DFT results

formula & case & theory & remark & result \\
\hline
AlH3Cl adsorbed on Cu(111) & - & rev-vdW-DF2 & some starts fell apart, so it may be short-lived & closest Al(ads)–Cu(surf) contact 2.55 Å; closest H(ads)–Cu(surf) contact 1.62 Å; internal Al-Cl bond length of the adsorbate 2.11 Å; maximum Al–H bond distance in the adsorbate 1.75 Å \\
AlHI adsorbed on Al-terminated θ-CuAl2(001) & - & rev-vdW-DF2 & - & closest Al(ads)–Cu(surf) contact 2.57 Å; shortest Al-Al bond length at the adsorbate/surface interface 2.61 Å; closest H(ads)–Al(surf) contact 1.75 Å; closest I(ads)–Al(surf) contact 2.82 Å; internal Al-H bond length of the adsorbate 1.78 Å; internal Al-I bond length of the adsorbate 2.77 Å \\
Al(CH3)3 on a clean Cu$_{2}$O(111) slab & coverage 0.81 per nm², intact & r²SCAN+rVV10 & at best metastable, as a reacted form is lower in r2SCAN+rVV10 & shortest bond length between an Al atom of the adsorbate and an Cu atom of the surface 2.66 Å; shortest bond length between an C atom of the adsorbate and an Cu atom of the surface 1.94 Å; shortest bond length between an Al atom of the adsorbate and an O atom of the surface 1.86 Å; maximum change in Al–C bond length upon adsorption 0.308 Å; maximum change in C–H bond length upon adsorption 0.010 Å \\